DFT results

We ran rev-vdW-DF2 on cyclo[C(CH$_{2}$CH$_{3}$)(SiI)CHCHCHCH]* → cyclo[C(CH$_{2}$CH$_{3}$)(Si)CHCHCHCH]* + I* on Co/Si-terminated CoSi$_{2}$(110) and found that its breaking Si-I bond distance at the TS is 3.38 Å, its magnitude of the imaginary frequency at the transition state in the rigid-slab approximation is 28 cm-1, its total net Bader charge of the adsorbed species in the TS geometry is -0.06 e and its ZPVE correction to the forward barrier height is -0.01 eV.